Computed values

## MgMnRhPt, (110) film, about 9 Å thick, with Cd for the outermost Mg
PBEsol results
magnetic moment: 1.07 μ_B/atom

## Ir₅ZrP in No. 123, Na-for-Zr substitution, 1 of 4 replaced
r²SCAN+SOC results
electronic DOS in a window of about ±0.4 eV centered on the Fermi energy: 0.664 states/eV per atom

## Ni₂SrSi₂ in No. 139, neutral vacant Sr site, 25-atom supercell, referenced to the pure elements
r2SCAN results
E_f: 3.64 eV

## ZnBeTe₂ in No. 156
PBEsol results
formation enthalpy: -0.34 eV per atom

## Pd₃Co₃Fe₂ in No. 156
r2SCAN results
volume: 13.0 Å3/atom

## Cs4IrO4 in C2/m
HSEsol results
remark: doubtful: the run may have ended in a false, metastable or unconverged electronic or spin state
magnetic moment: 0.11 μ_B/atom

## MnN₄H₈Cl₂ (bis(hydrazine)manganese(II) chloride) in No. 12, neutral vacant Cl site, 45-atom supercell, referenced to the pure elements
LDA results
remark: doubtful: it includes the strain energy of another functional's geometry
E_f: 4.19 eV

## ZrSnS4 in C2/m, neutral S vacancy (next to 2 Sn and 1 Zr), 36-atom cell, from the pure elements
rVV10 results
E_f: 2.23 eV

## Ga₂In₂P₃Sb in No. 6, Se-for-Sb substitution, 1 of 4 replaced
TM results
calculated electronic gap between occupied and empty levels: 0.000 eV

## Fe₃Ti₂Zr in No. 123
SevenNet-l3i5 (machine-learned potential) results
volume: 13.9 Å3/atom

## SnZnYb in No. 186, (101̄0) surface plane, 11.9 Å thin film
SOGGA results
electron work function: 4.32 eV

## MnKSbI₆ in No. 149, (112̄0) surface plane, 11.3 Å thin film
HSE06 results
ionization energy: 6.68 eV

## FeGdSi in No. 129, Ge-for-Si substitution, 1 of 8 replaced
PBEsol results
unit-cell parameter a: 3.999 Å
lattice parameter c: 6.554 Å
⟨dNN⟩ (dopant site, 4-fold coordination): 2.381 Å
volume change per atom: 0.453 %

## Zn4STeSe2 in Pm
PBEsol results
threshold energy for strong absorption (10 per micrometer): 2.758 eV
optical reflectivity at a wavelength of 589 nm: 26.30 %
real refractive index (589 nm): 3.093
imaginary refractive index (589 nm): 0.190
real refractive index (193 nm): 1.780
imaginary refractive index (193 nm): 2.069

## PdNiF2 in R-3m, (11-20) surface, 5.7 Å film
r2SCAN results
electronic DOS in a window of about ±0.2 eV centered on the Fermi energy: 0.642 states/eV per atom
spin polarization P close to the Fermi level: -43.39 %
largest atomic spin magnetic moment: 1.678 μB

## Zr2TiVC4 in R3m, (11-20) surface, 7.9 Å film
HSE06 results
remark: doubtful: it includes the strain energy of another functional's geometry
surface energy σ: 3.11 J/m2

## HfZrAsP in P-3m1, neutral Zr vacancy, 32-atom cell, from the pure elements
r2SCAN results
remark: doubtful
E_f: 3.92 eV

## Ge₆C in No. 160, neutral vacant Ge site (site 2 of 12), C-rich environment, 42 atoms per supercell
optB88-vdW results
remark: doubtful: it includes the strain energy of another functional's geometry
E_f: 1.20 eV

## InAg₃Mg₄ in No. 123, Ga-for-In substitution, 1 of 4 replaced
LDA results
electronic DOS in a window of about ±0.4 eV centered on the Fermi energy: 0.265 states/eV per atom

## ZnAg₄Sc₅ in No. 123, (110) surface plane, 7.2 Å thin film
HISS results
electron work function: 3.70 eV

## BiCuCa in No. 216
PBEsol+D3(BJ) results
electronic DOS in a window of about ±0.2 eV centered on the Fermi energy: 0.077 states/eV per atom

## zinc-blende CdSe in F-43m
LDA results
remark: doubtful: it includes the strain energy of another functional's geometry
formation enthalpy: -0.51 eV per atom
experiment: CdSe (P63mc): formation enthalpy -144.8 kJ/mol, or -0.7504 eV/atom

## ordered Ga₀.₅Al₀.₅N in No. 29, (100) surface plane, 8.2 Å thin film
LDA results
remark: doubtful: it includes the strain energy of another functional's geometry
surface energy σ: 2.13 J/m2

## IrNiCuS₄ in No. 74, neutral Ni on the Ir site, 28-atom supercell
AM05 results
electronic DOS in a window of about ±0.4 eV centered on the Fermi energy: 0.529 states/eV per atom

## GaIn₇Te₂Se₆ in No. 156, neutral Ga on the Se site (site 6 of 6), 48-atom supercell
HSE06+D3(BJ) results
remark: doubtful: a hybrid seldom loses a moment, so this one has probably kept a false state from its start
calculated largest energy gap near the Fermi level: 0.857 eV
calculated electronic gap between occupied and empty levels: 0.000 eV
total spin moment per cell: 0.000 μB
largest atomic spin magnetic moment: 0.000 μB

## Fe₃W₂P in No. 194, (101̄0) surface plane, 8.2 Å thin film
PBEsol results
surface energy σ: 3.43 J/m2

## SnSi₃S₄Te₄ in No. 1
rev-vdW-DF2 results
median optical transition energy: 4.154 eV
excess enthalpy over a mechanical mixture of P21/c SiSTe and P21/c SnSTe: 1.520 meV/atom
direction-averaged hole mass mh (harmonic mean): 1.282 mₑ

## SiSb₄Te₇ in No. 164, Ge-for-Sb substitution (site 1 of 2), 1 of 12 replaced
HSE06 results
calculated largest energy gap near the Fermi level: 0.347 eV
calculated electronic gap between occupied and empty levels: 0.000 eV

## W₃Nb₄C₃N₄ in No. 156
HSE06 results
electronic DOS in a window of about ±0.4 eV centered on the Fermi energy: 0.149 states/eV per atom
Voigt–Reuss–Hill shear modulus: 253.3 GPa
Young's modulus (Voigt–Reuss–Hill average): 618.1 GPa
elastic stiffness c11: 685.3 GPa
elastic stiffness c12: 228.2 GPa
elastic stiffness c13: 149.2 GPa

## ordered SnSe₀.₂₅Te₀.₇₅ in No. 13
MACE-MPA-0 (machine-learned potential) results
volume: 31.5 Å3/atom

## ordered CdSe₀.₂₅Te₀.₇₅ in No. 7, neutral Cd on the Te site (site 3 of 3), 32-atom supercell, referenced to the pure elements
r2SCAN results
remark: doubtful: it includes the strain energy of another functional's geometry
E_f: 2.92 eV

## HfAs in Cmcm
BEEF-vdW results
calculated Eg: 0.00 eV